Computed values

AgCdI3 (Cc, No. 9)
functional: HSE06
net magnetic moment: 0.00 μB per atom

ThCuBi (P63/mmc, No. 194)
functional: r²SCAN+rVV10
density: 11.50 g/cm³
cohesive energy: 4.73 eV/atom
states at Fermi level: 0.22 per eV per atom